Q: What does SCAN+rVV10 give for ScSnTe3 [P-31m]?
A: The atomic volume is 33 Å3/atom.